DFT results

We ran HSE06 on r2SCAN+rVV10 geometries on α-PbO2-type TiO2 with 1 Gd for Ti and 1 Ta for Ti in 8 formula units (lowest arrangement found, stress-free, space group P1) (remark: not checked against measurements; the α-PbO2-type cell is partly reconstructed; the α-PbO2-type cell's phonons weren't tested; 4f levels left out) and found that its calculated band gap is 4.33 eV.
When a two-layer heterojunction with InSe above and polar α-In2Se3 below (1×1 on 1×1 cells, the polar layer strained to fit, the polar layer's dipole towards InSe, which lies on its fourfold side) is calculated with rev-vdW-DF2 with spin-orbit coupling (remark: not checked against measurements), the calculated band gap is 0.37 eV.
When anatase (TiO2)_16 containing 1 substitutional Sn at Ti positions (stress-free, space group P-4m2) is calculated with DFT-PBEsol (remark: not checked against measurements), the calculated band gap is 2.20 eV.
We ran HSE06 on r2SCAN+rVV10 geometries on vacancy-compensated Pb-doped Hf0.5Zr0.5O2 in the antipolar Pbca structure, 3.12% Pb on cation sites, 1.56% V_O on O sites (stress-free, one quasi-random Zr16Hf15PbO63 cell) (remark: not checked against measurements) and found that its calculated band gap (counting any defect levels) is 4.31 eV.
We ran DFT (r2SCAN) on Al-doped polar orthorhombic HfO2 (Pca2₁) with Al on 6.25% of cation sites and charge-compensating vacancies on 1.56% of O sites ((111) film at 0% biaxial strain, one quasi-random Hf30Al2O63 cell) (remark: not checked against measurements) and found that its calculated band gap (counting any defect levels) is 4.30 eV.
We ran HSE06 on r2SCAN+rVV10 geometries on Ti-substituted Pca2₁ HfO2, 6.25% of cation sites ((111) film at -1% biaxial strain, one quasi-random Hf30Ti2O64 cell) (remark: not checked against measurements) and found that its calculated band gap (counting any defect levels) is 4.71 eV.
When P42/nmc tetragonal ZrO2, Sm on 18.8% of cation sites, compensating O vacancies on 4.69% of O sites (stress-free, one quasi-random Zr26Sm6O61 cell) is calculated with hybrid DFT (HSE06) (remark: not checked against measurements; the tetragonal cell is distorted, and is tetragonal only on average; nearer to cubic than to tetragonal; 4f levels left out), the calculated band gap (counting any defect levels) is 5.37 eV.
We ran HSE06 on r2SCAN+rVV10 geometries on the 180-degree domain wall lying in (110) in ferroelectric Pca21 Hf0.5Zr0.5O2 (with the tetragonal pattern kept and the polar layers shifted by half a cell, cations ordered in planes that alternate along b) (remark: not checked against measurements) and found that its calculated band gap (of a single domain, on the supercell's k-mesh) is 5.69 eV, its calculated band gap (with the walls, on the supercell's k-mesh) is 5.48 eV, its VBM position relative to the single-domain VBM is 0.15 eV and its conduction band edge relative to a single domain's is -0.06 eV.